DFT results

compound; symmetry; system; method; result
Li8SnO6 (lithium tin oxide); R-3; -; HSE06; calculated energy gap 5.99 eV
HfPt2; Cmcm; -; r²SCAN; "crystal elongation from the Wulff construction 1; flatness of the equilibrium crystal habit 1.21; fractional area of the dominant set of symmetry-equivalent faces on the Wulff polyhedron 31.8 %; weighted surface energy of the Wulff shape 1.82 J/m^2; formation energy at a particle size of 5 nm -0.869 eV per atom; ECS sphericity 0.95"
Cu2ZnIn2S5 (copper zinc indium sulfide); Cm; -; r²SCAN; "shear modulus μ 28 GPa; E-modulus 76 GPa"
NbTe3 (niobium telluride); P2_1/m; (001) slab; rev-vdW-DF2; workfunction 4.55 eV
FeIr2 intermetallic; Immm; j: 1.0, double counting: fixed, kelvin: 600; r2SCAN+DMFT at 600 K with J = 1 eV and a fixed double counting, paramagnetic; "Eg (DMFT, paramagnetic) 0.0 eV; max. long-lived local moment mz (DMFT, PM phase) 1.43 μB; maximum instantaneous local moment along a single axis (DMFT) 2.30 μB"
BaZnC2N4; Pbca; -; r2SCAN+rVV10; bulk modulus K 51 GPa
SrSi2O5; P-1; -; r2SCAN+rVV10; "shear modulus μ 79 GPa; E-modulus 199 GPa"
NbPd6Ag intermetallic; Cmmm; (101) slab; r²SCAN; surface formation energy 1.52 J/m^2
CeIrSi2; Cmcm; (001) surface; r²SCAN; "Ead of H using r²SCAN -0.55 eV; Ead of S using r²SCAN -2.24 eV; difference in adsorption energies (H minus S) at the r²SCAN level 1.70 eV"
KGeTaO5; C2/c; -; HSE06 (on a learned potential's structures, which DFT didn't relax again where its forces were small, with any size correction from that potential's own relaxations, and in HSE06's lattice); Em (Cu_i, lowest-barrier path, HSE06) 0.728 eV
PtGe2 (platinum germanide); Pnnm; -; r2SCAN, harmonic; "lowest Γ-point optical phonon frequency (r2SCAN, negative if imaginary) 80 1/cm; r2SCAN frequency of the highest-lying Γ phonon before the LO-TO correction 253 1/cm; minimum r2SCAN phonon frequency at cell-doubling zone-boundary points (negative if imaginary) 46 1/cm; most negative vibrational frequency with the r2SCAN meta-GGA (0 if all frequencies are real) 0 1/cm; r²SCAN maximum phonon frequency ω_max 253 1/cm; average phonon frequency ⟨ω⟩ calculated with r2SCAN 151 1/cm"
Ni3RhSi8; Pm-3m; (221) surface, no spin; r²SCAN; surface formation energy 1.33 J/m^2
ScNi4Zn intermetallic; F-43m; -; r2SCAN+rVV10; "ρ_calc 7.74 g/cm3; formation energy ΔEcp relative to the most competing phases -31 meV per atom; cohesive energy Ec 4.64 eV per atom; total density of states (TDOS) at EF 0.59 per eV per atom"
In4Si2O9HF3; Pc; -; r²SCAN; heat of formation -2.34 eV per atom
AlCdSbTe; Pmn2_1; -; r2SCAN+rVV10, harmonic; "lowest Γ-point optical phonon frequency (r2SCAN, negative if imaginary) 32 1/cm; r2SCAN frequency of the highest-lying Γ phonon before the LO-TO correction 328 1/cm; minimum r2SCAN phonon frequency at cell-doubling zone-boundary points (negative if imaginary) 22 1/cm; most negative vibrational frequency with the r2SCAN meta-GGA (0 if all frequencies are real) 0 1/cm; r²SCAN maximum phonon frequency ω_max 329 1/cm; average phonon frequency ⟨ω⟩ calculated with r2SCAN 150 1/cm"
(001)-oriented Sn3SbSe6 surface; P2_1/m; -; r2SCAN+rVV10; surface formation energy 0.19 J/m^2
PbHgS (lead mercury sulfide); P2_1/m; -; r2SCAN+rVV10; calculated energy gap 0.44 eV
BaZn2As2 (barium zinc arsenide); P-3m1; -; HSE06; calculated minimum vertical gap between the valence and conduction bands 1.04 eV
Hf3Zr9O4 (hafnium zirconium oxide); R32; face: (0 0 1); a learned potential, on slabs that it relaxed and DFT didn't; "mean surface energy γ of the equilibrium morphology (slabs relaxed by ML force field, not by DFT) 2.13 J/m^2; percentage area of the dominant form in the equilibrium habit, from slabs optimised with a machine-learned interatomic potential and not DFT 54 %; flatness of the Wulff polyhedron based on surface slabs relaxed only with a machine-learned force field 1; equilibrium morphology elongation (slabs optimised with an ML potential, not with DFT) 1.04; Wulff shape sphericity (MLIP-relaxed slabs, no DFT relaxation) 0.96; Wulff area fraction of {001} from slabs relaxed with a machine-learned potential and not with DFT 10 %"
In2SnBr6; R3; -; HSE06+D3; calculated energy gap 2.95 eV
Cd2GeSiP4; I-4; -; the study of doping limits (r2SCAN, against HSE06's band edges); "depth of the n-type pinning level below the bottom of the conduction band 0.277 eV; EF − EV at the p-type doping limit 0.03 eV"
ThAl3 intermetallic; P6_3/mmc; (0001) slab; r²SCAN; surface formation energy 1.31 J/m^2
BaZrO3 (barium zirconium oxide); R-3; neutral vacant O site; r²SCAN; total magnetic moment change ΔM upon vacancy formation 0.00 μB
Ba4Au7AlF32 (barium gold aluminum fluoride); P1; -; r²SCAN; V/N 16.3 Å³ per atom
MgP2N4; I-4; -; r2SCAN+rVV10; calculated energy gap 4.58 eV
LaMg4Ni2; P42/mnm; -; r²SCAN; calculated energy gap 0.00 eV
ScGa intermetallic; Cmcm; -; PBEsol; "PBEsol orientation-averaged coefficient of linear thermal expansion α at 300 K in the full quasiharmonic approximation 11.6 ×10⁻⁶ K⁻¹; PBEsol share of the thermal expansion from γ > 0 modes offset by γ < 0 modes at 300 K 2 %"
Gd3GaO6 (gadolinium gallium oxide); Cmc2_1; -; r2SCAN+U, at the ground state's structure; estimated depth of the Ce³⁺ 5d level below the conduction band edge -0.03 eV
Ga3AlO6; P-1; -; an optimally tuned hybrid (PBE-based); "tuned amount of Fock exchange in the short range 29.6 %; spread of the Wannier function used for tuning 0.94 Å²"
ThB2O5; C2/c; -; r²SCAN; bulk modulus K 76 GPa
ScPd8 intermetallic; I4/mmm; -; r2SCAN+rVV10; V/N 15.0 Å³ per atom
(11-20)-oriented LiNbO3-type SnZnO3 surface; -; -; r2SCAN+rVV10; E_vac − E_VBM 7.22 eV